Calculated properties

MoWS₂Se₂ [P3m1] (+2% uniaxial strain along [11-20]) was studied in PBE+D3(BJ), where its hole mass (harmonic mean over directions) equals 0.725 m_e, its energy relative to the unstrained cell equals 4.353 meV/atom and its uniaxial stress, positive in tension equals 3.794 GPa. Within LDA, CdI2-type hafnium disulfide is found to have a hole mass (harmonic mean over directions) of 0.647 m_e. Within r²SCAN, TiZrHf₂O₈ [P-42m] (-2.4% biaxial strain in the (001) plane) (remark: doubtful) is found to have a hole mass (harmonic mean over directions) of 2.684 m_e and an energy relative to the unstrained cell of 19.76 meV/atom. Cs2CuSbF6 [P4/mmm] was studied in PBE+U, where its hole mass (harmonic mean over directions) equals 1.809 m_e. Within revPBE, Ba3SrNb2O9 [P63/mmc] is found to have a hole mass (harmonic mean over directions) of 2.462 m_e. In2O3 [P3121] (+1% biaxial strain in the (11-20) plane, other dimensions held) was studied in r2SCAN+rVV10 (remark: doubtful), where its hole mass (harmonic mean over directions) equals 1.982 m_e. BaFCl [P4/nmm] was studied in PBEsol+D3, where its hole mass (harmonic mean over directions) equals 1.512 m_e. SnMg₂SiN₄ [C2] (at 16 GPa) was studied in PBE (remark: doubtful), where its hole mass (harmonic mean over directions) equals 3.769 m_e. Within TPSS, PbAl2ZrO6 [R32] is found to have a hole mass (harmonic mean over directions) of 1.244 m_e. Within PBE, Li7NbO6 [R3] (+2% biaxial strain in the (0001) plane, other dimensions held) is found to have a hole mass (harmonic mean over directions) of 1.232 m_e. Within PBEsol, wolframite nickel tungstate (-2.4% uniaxial strain along [001]) (remark: doubtful) is found to have a hole mass (harmonic mean over directions) of 1.010 m_e. Ca3SnSe4 [Pmmm] was studied in LDA, where its hole mass (harmonic mean over directions) equals 0.232 m_e. Within r²SCAN, KCsH₆GeO₆ [R3] (remark: doubtful) is found to have a hole mass (harmonic mean over directions) of 4.312 m_e. Na2YAuCl6 [Fm-3m] (at 2 GPa) was studied in GLLB-SC, where its hole mass (harmonic mean over directions) equals 0.793 m_e. Within PBEsol, K3NaCr2O8 [P-3m1] (remark: doubtful) is found to have a hole mass (harmonic mean over directions) of 4.309 m_e. PtZrS₄ [P2/m] (+3% uniaxial strain along [010], other dimensions held) was studied in vdW-DF-C09, where its hole mass (harmonic mean over directions) equals 0.523 m_e. lead zirconate [P4mm] was studied in r²SCAN, where its hole mass (harmonic mean over directions) equals 0.592 m_e. spinel CdAl2O4 [Fd-3m] (+1.6% uniaxial strain along [001]) was studied in PBEsol+D3(BJ) (remark: doubtful), where its hole mass (harmonic mean over directions) equals 0.987 m_e. Within LDA, wurtzite magnesium telluride [P6₃mc] is found to have a hole mass (harmonic mean over directions) of 0.429 m_e. Ga3AlAs3Sb [Amm2] was studied in PBEsol (remark: doubtful: the gap is so narrow that the bands may be inverted), where its hole mass (harmonic mean over directions) equals 0.068 m_e. AlInO₃ [R3c] was studied in r²SCAN (remark: doubtful), where its hole mass (harmonic mean over directions) equals 2.759 m_e. Within WC, tin carbide [P6₃mc] (-1.5% uniaxial strain along [1-100]) is found to have a hole mass (harmonic mean over directions) of 0.203 m_e, an energy relative to the unstrained cell of 2.624 meV/atom and a uniaxial stress, positive in tension of -3.423 GPa. Within PBEsol, PdF2-type magnesium fluoride (remark: doubtful) is found to have a hole mass (harmonic mean over directions) of 3.030 m_e. YIn2N3 [P-3m1] was studied in PBE (remark: doubtful), where its hole mass (harmonic mean over directions) equals 0.653 m_e. Within LDA, TaBiSn₂O₆ [I4/m] is found to have a hole mass (harmonic mean over directions) of 0.456 m_e. AgRbCl₂ [P-3m1] was studied in r²SCAN, where its hole mass (harmonic mean over directions) equals 1.536 m_e. Hf₂ZrBa₃O₉ [P-3m1] was studied in PBE (remark: doubtful), where its hole mass (harmonic mean over directions) equals 1.212 m_e. GaAlCdS₄ [I-4] (-2% biaxial strain in the (110) plane) was studied in rev-vdW-DF2, where its hole mass (harmonic mean over directions) equals 0.479 m_e, its energy relative to the unstrained cell equals 4.290 meV/atom and its mean in-plane stress, positive in tension equals -1.673 GPa. GeBi2Sb2Te7 [P3m1] (+1.5% biaxial strain in the (0001) plane, other dimensions held) was studied in LDA (remark: doubtful: the gap is so narrow that the bands may be inverted), where its hole mass (harmonic mean over directions) equals 0.067 m_e. Within LDA, Mo₂Se₃Te [P3m1] (-0.5% biaxial strain in the (0001) plane) is found to have a hole mass (harmonic mean over directions) of 1.076 m_e. Zn₂Ge₂AsP₃ [C2] (at 1.5 GPa) was studied in PBE+D3, where its hole mass (harmonic mean over directions) equals 0.184 m_e. AlLa₂ScO₆ [R3] was studied in PBE, where its hole mass (harmonic mean over directions) equals 1.963 m_e, its shear modulus (Hill average) equals 48.16 GPa, its Young's modulus (Hill average) equals 127.7 GPa, its elastic constant C11 equals 239.1 GPa and its elastic constant C12 equals 100.8 GPa.